First-principles data

With TASK, we obtain for S on Si's site near the interface of pseudomorphic Si0.75Ge0.25 on Si(001) (3.4 Å into the Si from interface 1) (remark: one site in one model; shallow levels aren't counted) a thermodynamically stable charge state for E_F at the Si0.75Ge0.25 valence band maximum of 2 e and a lowest-energy charge state with the Fermi level at the Si0.75Ge0.25 CBM of 0.00 e. Calculations on interstitial H near the interface of SiO2 on Si0.75Ge0.25(110) strained to Si (1.3 Å into the amorphous SiO2 from interface 1, bonded to 1 O at charge +1, bonded to 1 Si at charge -1) with hybrid DFT (HSE06) (remark: one site in one model; shallow levels aren't counted; its rebonding leaves an atom further out short of a bond) yield a thermodynamically stable charge state for E_F at the Si0.75Ge0.25 valence band maximum of 1 e and a lowest-energy charge state with the Fermi level at the Si0.75Ge0.25 CBM of -1 e.